* Li5Cr9Mo2O19 in P1: r2SCAN+U computed band gap 1.88 eV
* CrTaO4 in Cmmm: r2SCAN+U+rVV10 volume 10.8 Å³/atom